DFT results

With r2SCAN on r2SCAN+rVV10 geometries, we obtain for a freestanding rutile-type GeO2 (P42/mnm) nanosheet with (110) faces and a thickness of 8 cation layers (clean surface) (remark: not checked against measurements) a surface energy (mean of both faces) of 1.19 J/m2, an energy relative to the bulk rutile (P42/mnm) phase of 166.3 meV per cation and a magnitude of the difference between its faces' vacuum levels of 0.00 eV.
With ωB97M-V/SMD//B3LYP-D4, we obtain for the first intermediate of the wet-etch step in which aqueous H3PO4 breaks the Si-N bond of the silicon nitride cluster Si(NH2)3-NH2 (4 further explicit waters, etchant at 1 mol/L, associative path; at this point: adduct) a Si-N Wiberg bond order (bond to the leaving group) of 0.84, an intrinsic atomic orbital charge on the central Si of 1.73 e, an intrinsic atomic orbital charge on the leaving N of -1.04 e and a Si-O Wiberg bond order (new bond) of 0.44.
With DD-PBE0 on HSE06 geometries, we obtain for the Ti_Ga defect in beta-gallium(III) oxide (charge 0, spin 1/2, on the Ga site with 6 O at a mean 2.00 Å, about Cs symmetry, nucleus: Ti with 6 O at 1.96 to 2.14 Å, part of the defect and with the most spin) a net spin on the atom (in its Voronoi cell) of 0.902 electrons.
With r2SCAN ΔSCF on r2SCAN+rVV10 geometries, we obtain for a Si atom (bonded to C and 3 Cl) of intact adsorbed Si(nPr)Cl3 on uncovered (110) face of tungsten (at a coverage of 0.88/nm²) (remark: not checked against measurements; at best metastable, as a reacted form is lower) a core-level Si 2p3/2 binding-energy shift (relative to Si bonded to C and 3 Cl in gaseous Si(nPr)Cl3, after adding the adsorbate-free surface's work function) of -1.16 eV, an initial-state part of the Si 2p3/2 shift (relative to Si bonded to C and 3 Cl in gaseous Si(nPr)Cl3, after adding the adsorbate-free surface's work function) of 1.34 eV and a final-state (screening) part of the Si 2p3/2 shift (relative to Si bonded to C and 3 Cl in gaseous Si(nPr)Cl3, after adding the adsorbate-free surface's work function) of -2.50 eV.